DFT results

According to G0W0 from r²SCAN, Na3Ti2Si2O8(PO4) in Cc has a calculated lowest direct QP bandgap (G0W0, before subtracting the exciton binding energy) of 5.86 eV.

According to G0W0 from r²SCAN, melilite-type Ba2Ge2MgO7 has a calculated lowest direct QP bandgap (G0W0, before subtracting the exciton binding energy) of 6.74 eV.

According to G0W0 from r²SCAN, Hf3O8Si in P-43m, No. 215 has a calculated lowest direct QP bandgap (G0W0, before subtracting the exciton binding energy) of 6.65 eV.

At the G0W0 from r²SCAN level, TeO3 in R-3c shows a calculated lowest direct QP bandgap (G0W0, before subtracting the exciton binding energy) of 3.57 eV.

At the G0W0 from r²SCAN level, Ba3Sc4O9 (barium scandium oxide) in R-3m, No. 166 shows a calculated lowest direct QP bandgap (G0W0, before subtracting the exciton binding energy) of 5.79 eV.

According to G0W0 from r²SCAN, Y3InO6 (yttrium indium oxide) in Ia-3, No. 206 (gap: G0W0) has a calculated lowest direct QP bandgap (G0W0, before subtracting the exciton binding energy) of 4.61 eV.

At the G0W0 from r²SCAN level, Na3NdBr6 (sodium neodymium bromide) in R3, No. 146 (remark: 4f levels left out) shows a calculated lowest direct QP bandgap (G0W0, before subtracting the exciton binding energy) of 7.36 eV.

At the G0W0 from r²SCAN level, CsTe4 (cesium telluride) in P2_1/c, No. 14 shows a calculated lowest direct QP bandgap (G0W0, before subtracting the exciton binding energy) of 1.24 eV.

At the G0W0 from r²SCAN level, scandium pyrogermanate in Fd-3m, No. 227 shows a calculated lowest direct QP bandgap (G0W0, before subtracting the exciton binding energy) of 6.57 eV.

According to G0W0 from r²SCAN, LiNdTi2O6 (lithium neodymium titanium oxide) in Pmc2_1, No. 26 (remark: 4f levels left out) has a calculated lowest direct QP bandgap (G0W0, before subtracting the exciton binding energy) of 5.12 eV.

According to G0W0 from r²SCAN, Sr3Nd4O9 in Cc (remark: 4f levels left out) has a calculated lowest direct QP bandgap (G0W0, before subtracting the exciton binding energy) of 6.10 eV.

According to G0W0 from r²SCAN, anatase-type zirconia in I4_1/amd, No. 141 (gap: G0W0) has a calculated lowest direct QP bandgap (G0W0, before subtracting the exciton binding energy) of 6.43 eV.